Computed values

At the PBE0-D3(BJ)//ωB97X-D3(BJ) level, the gas-phase dissociative electron attachment e⁻ + CoCl(CO)3 → Co(CO)3⁻ + Cl (remark: not checked against measurements; the double hybrid and the other functionals disagree; a ground state's spin is unsure) shows a thermodynamic energy threshold E_thr at 0 K of 1.94 eV.
According to ωB97M-V//ωB97X-D3(BJ), the BBr2⁻ + H dissociation channel of electron attachment to an isolated BHBr2 molecule (remark: not checked against measurements) has a thermodynamic energy threshold E_thr at 0 K of 2.77 eV.
According to B2GP-PLYP-D3(BJ)//ωB97X-D3(BJ), the gas-phase dissociative electron attachment e⁻ + AcOtBu → (CH3)3COC(O)CH2 + H⁻ (parent molecule: tert-butyl acetate) (remark: not checked against measurements) has a thermodynamic energy threshold E_thr at 0 K of 3.60 eV.
At the r2SCAN-D4//ωB97X-D3(BJ) level, the process BiO(g) + e⁻ → Bi(g) + O⁺(g) + 2e⁻ (remark: not checked against measurements) shows a thermodynamic energy threshold E_thr at 0 K of 17.36 eV.
According to B2GP-PLYP-D3(BJ)//ωB97X-D3(BJ), the gas-phase dissociative electron attachment e⁻ + GaCl2(dmp) → GaCl2⁻ + dmp (dmp: 3-dimethylaminopropyl) (remark: not checked against measurements) has a thermodynamic energy threshold E_thr at 0 K of 1.23 eV.
According to ωB97M-V//ωB97X-D3(BJ), the gas-phase dissociative electron attachment e⁻ + Pt(PMe3) → Pt⁻ + PMe3 (remark: not checked against measurements; includes a large, rough spin-orbit shift) has a thermodynamic energy threshold E_thr at 0 K of 1.14 eV.
At the r2SCAN-D4//ωB97X-D3(BJ) level, the gas-phase dissociative ionization e⁻ + TiCp(NMe2) → TiCp⁺ + NMe2 + 2 e⁻ (remark: not checked against measurements) shows a thermodynamic energy threshold E_thr at 0 K of 9.13 eV.
According to ωB97M-V//ωB97X-D3(BJ), the gas-phase dissociative electron attachment e⁻ + W(CO)4(SMe2) → W(CO)4⁻ + Me2S (remark: not checked against measurements) has a thermodynamic energy threshold E_thr at 0 K of -0.18 eV.
According to B2GP-PLYP-D3(BJ)//ωB97X-D3(BJ), the gas-phase ion-pair formation e⁻ + GeH3(NHtBu) → GeH3⁻ + NHtBu⁺ (rearranged) + e⁻ (remark: not checked against measurements) has a thermodynamic energy threshold E_thr at 0 K of 6.74 eV.
According to PBE0-D3(BJ)//ωB97X-D3(BJ), the gas-phase dissociative ionization e⁻ + ZrCl3(StBu) → ZrCl3 + StBu⁺ (rearranged) + 2 e⁻ (remark: not checked against measurements) has a thermodynamic energy threshold E_thr at 0 K of 9.92 eV.
At the ωB97M-V//ωB97X-D3(BJ) level, the gas-phase dissociative electron attachment e⁻ + TiCl2Br2 → TiCl2Br + Br⁻ (remark: not checked against measurements; unsure, as CCSD(T) disagrees) shows a thermodynamic energy threshold E_thr at 0 K of -0.39 eV.
According to CCSD(T)//ωB97X-D3(BJ), the gas-phase DEA reaction CHCl2Br + e⁻ → CCl2Br + H⁻ (remark: not checked against measurements) has a thermodynamic energy threshold E_thr at 0 K of 3.25 eV.